Calculated properties

Crystal	Symmetry	System	Theory	Surface energy [J/m2]
(100) YScTe surface	P4/nmm, tetragonal	10.5 Å film	PET-OMat-S (machine-learned potential)	0.82